compound & space group & case & functional & remark & result \\
\hline
Ca$_2$MgS$_3$ & No. 164 & point defect $\mathrm{Sb_{Mg}}$, site fraction 1/4 & r2SCAN+D3(BJ) & doubtful: it includes the strain energy of another functional's geometry & substitution energy 4.86 eV \\
TiWMoAl & No. 216 & (1 1 0) facet, 4.4 Å slab & PET-OMAD-S (machine-learned potential) & - & surface energy 2.24 J/m2 \\
beta-PtO$_2$ & No. 58 & point defect $\mathrm{V_{Pt}}^{0}$, 24-atom supercell, O-rich conditions & LDA & doubtful: it includes the strain energy of another functional's geometry & defect formation energy 1.78 eV \\
HfPd2Cu & P4/mmm & - & TM & - & density of states within about 0.2 eV of the Fermi level 0.315 states/eV per atom; mean Fermi velocity 6.176 10⁵ m/s \\
SrPdRuGe2 & I-4m2 & - & PET-MAD-S 1.6 (machine-learned potential) & without LO-TO splitting & top optical phonon 250 cm-1 \\
BaPd$_2$Au$_4$ & No. 139 & (1 0 0) facet, 10.5 Å slab & r²SCAN & - & surface energy 0.85 J/m2 \\
PdCuZnAl & No. 99 & (1 1 0) facet, 10.7 Å slab & GGA-PBEsol & - & surface energy 1.37 J/m2 \\
Rb2PdF2Cl2 & Cmmm & Se substituting for Cl, 1 in 8 & RS-DDH & - & calculated widest gap near the Fermi level 3.538 eV; calculated gap between filled and empty levels 3.538 eV; net spin moment of the cell 1 μB; largest spin moment on one atom 0.506 μB \\
Hf$_2$NbGa & No. 123 & (1 1 0) facet, 9.7 Å slab & HISS & doubtful: it includes the strain energy of another functional's geometry & surface energy 2.08 J/m2 \\
Hf$_3$Pt$_2$NiAl$_3$ & No. 189 & (10$\bar{1}$0) facet, 12.2 Å slab & LDA & - & work function 3.88 eV \\
AgAl$_6$ & No. 139 & (0 0 1) facet, 13.7 Å slab & MACE-MPA-0 (machine-learned potential) & - & surface energy 0.95 J/m2 \\
ZrGa$_2$Al$_3$ & No. 15 & (0 0 1) facet, 15.6 Å slab & TM & - & density of states within about 0.2 eV of the Fermi level 0.289 states/eV per atom \\
BaSrCd$_2$Hg$_2$ & No. 44 & - & HSE & doubtful: it includes the strain energy of another functional's geometry & energy of formation -0.36 eV/atom \\
Co$_3$Ni & No. 194 & point defect $\mathrm{V_{Ni}}^{0}$, 24-atom supercell, Co-rich conditions & vdW-DF-cx & doubtful: it includes the strain energy of another functional's geometry & defect formation energy 2.38 eV \\
MnRh$_5$In$_4$ & No. 123 & - & HSE & - & density of states within about 0.2 eV of the Fermi level 0.181 states/eV per atom; spin polarisation near the Fermi level 6.38 %; largest spin moment on one atom 4.276 μB \\
MgIr$_3$ & No. 139 & point defect $\mathrm{V_{Ir}}^{0}$ (site 1 of 2), 32-atom supercell, Ir-rich conditions & r²SCAN & - & defect formation energy 2.21 eV \\
RbSbS2 & P-1 & - & GGA-PBEsol & - & energy of formation -0.74 eV/atom \\
K$_2$NiCl$_4$ & No. 139 & (1 0 0) facet, 11.8 Å slab & r2SCAN+rVV10 & doubtful: it includes the strain energy of another functional's geometry & surface energy 0.31 J/m2 \\
Ca$_6$Cu$_2$N$_4$SO & No. 139 & - & r²SCAN & - & energy of formation -1.21 eV/atom \\
BaSrTe$_2$ & No. 123 & point defect $\mathrm{V_{Te}}^{0}$ (next to 2 Ba and 4 Sr), 32-site supercell & r²SCAN & - & calculated widest gap near the Fermi level 1.833 eV; calculated gap between filled and empty levels 0.108 eV \\
Ti$_3$Ni$_4$ & No. 148 & point defect $\mathrm{La_{Ti}}$, site fraction 1/12 & GGA-PBEsol & - & substitution energy 1.29 eV \\
W$_6$Mo & No. 69 & point defect $\mathrm{Ta_{Mo}}$, 14.3% Ta-doped & r²SCAN & - & lattice constant a 3.170 Å; lattice constant b 4.479 Å; lattice constant c 31.37 Å; mean distance from the doped site to its 8 nearest neighbours 2.761 Å; change in volume per atom 0.196 % \\
Cr$_4$FeAl$_6$ & No. 71 & - & GGA-PBEsol & not the ground state & volume 13.9 Å³/atom \\
ReSTe & No. 2 & sheet, 3-layer-thick film & HSEsol & - & ionization energy 5.46 eV \\
Ni$_2$Se$_3$S & No. 12 & sheet, 2-layer-thick film & r2SCAN+rVV10 & - & work function 5.24 eV \\
Ca4Au2Ge & R-3m & - & v2-sregTM & - & density of states within about 0.2 eV of the Fermi level 0.316 states/eV per atom \\
Zr$_8$N$_7$ & No. 12 & point defect $\mathrm{N_{i}}^{0}$, 30-atom supercell, Zr-rich conditions & BLYP & doubtful: it includes the strain energy of another functional's geometry & defect formation energy 0.48 eV \\
ScHf$_2$Ga$_9$ & No. 123 & point defect $\mathrm{Sc_{i}}^{0}$, 48-atom cell, chemical potentials of the pure elements & rev-vdW-DF2 & doubtful: it includes the strain energy of another functional's geometry & defect formation energy 1.59 eV \\
Sr$_6$Pt$_2$Pd & - & (10-10) film, roughly 13 angstroms thick, using the ordered phase's crystallographic axes & HSE & doubtful: this k-mesh is coarse for a metal & work function 2.75 eV \\
La$_2$PdAu$_3$Ge$_4$ & No. 99 & point defect $\mathrm{Pt_{Au}}$ (5-fold site), site fraction 1/12 & HSE12s & - & density of states within about 0.4 eV of the Fermi level 0.325 states/eV per atom \\
SrCaGe & No. 216 & - & TASK & - & calculated smallest direct gap 1.114 eV \\
Mn$_2$CoAl$_2$B$_2$ & No. 65 & (1 0 0) facet, 5.7 Å slab & HSE12s & - & density of states within about 0.2 eV of the Fermi level 0.280 states/eV per atom; spin polarisation near the Fermi level 8.82 %; largest spin moment on one atom 3.691 μB \\